First-principles data

the Li2CeP2(0001)/YSF(0001) heterojunction was studied in r²SCAN+rVV10 with HSE06 band edges, where its valence band step from the substrate to the film equals 1.62 eV and its conduction band step from the substrate to the film equals -0.481 eV. a-Al0.6Ca0.4O1.3 deposited on GaN was studied in DFT (r2SCAN) (remark: a learned potential made the glass), where its insulator mass density ρ equals 2.80 g/cm3 and its optical permittivity of the dielectric equals 2.75. Within DFT (r2SCAN), Ta3HfC4 [Pm-3m, cubic] is found to have a r2SCAN work of adhesion to Zn(0001) of 0.94 J m⁻² and a wetting ratio Wad/2γ with Zn(0001) (r²SCAN) of 1.21. Ta5B6(010) with a Ta2B(101) overlayer was studied in r²SCAN+rVV10, where its shortest interatomic distance across the interface equals 1.75 angstrom. Within r²SCAN+rVV10, the interface between Ta(110) and tetragonal zirconia-structured ZrO2(101) is found to have an interfacial separation of 1.30 angstrom. MoN(10-10) with a LaS(100) overlayer was studied in r²SCAN+rVV10, where its work of separation per unit area equals 2.24 J m⁻², its shortest interatomic distance across the interface equals 2.55 angstrom and its work function difference (film minus the substrate) equals -2.40 eV. Fm-3m Cu(100) on Cmc21 Ca3Ti2O7(100), fit 2 was studied in r²SCAN+rVV10 with HSE06 band edges (remark: this method failed a lab check: a barrier's change between two metals on one substrate), where its electron barrier height equals 0.737 eV and its hole barrier height equals 3.30 eV. Within r²SCAN+rVV10, LaScO3(100) with a Pd(100) overlayer is found to have a shortest interatomic distance across the interface of 2.02 angstrom and an interfacial dipole energy of 1.18 eV. the NdNbO4(110)/ZnO(10-10) heterojunction was studied in r²SCAN+rVV10 with HSE06 band edges (remark: 4f levels left out), where its valence band step from the substrate to the film equals -0.745 eV and its conduction band step from the substrate to the film equals 1.92 eV. P6/mmm NbB2(10-11) on Pbca PdSe2(001) was studied in r²SCAN+rVV10 (remark: this method failed a lab check: work of separation), where its work of separation per unit area equals 1.07 J m⁻². Within DFT (r2SCAN), Pb2Sc4O [I4/mmm, tetragonal] is found to have a magnetic moment per atom of 0.2 μ_B/atom. the SnF4(001)/Sr2Ta2O7(010) heterojunction was studied in r²SCAN+rVV10 with HSE06 band edges, where its valence band step from the substrate to the film equals -4.51 eV and its conduction band step from the substrate to the film equals -3.33 eV. Within HSE06 + SOC, ZnS0.3125Se0.6875/Ge on Ge(110) is found to have a valence band step from the second layer to the first layer of -1.65 eV, a calculated bandgap of the first layer of 2.38 eV and a calculated bandgap of the second layer of 0.716 eV. Within a dielectric-dependent hybrid + SOC, the AgTaO3–Ba0.5Pb0.5TiO3 heterointerface grown on Ba0.5Pb0.5TiO3(001) (remark: this method failed a lab check: barrier for electrons) is found to have a conduction band step from the first layer to the second layer of -0.341 eV. Pb on an InP(110) substrate was studied in DFT (r2SCAN), where its interfacial energy γ equals 0.630 J m⁻². Within r²SCAN+rVV10 with HSE06 band edges, the TmOI(001)/RuAl2(001) heterojunction (remark: 4f levels left out) is found to have a valence band step from the substrate to the film of -3.46 eV and a conduction band step from the substrate to the film of -0.0379 eV.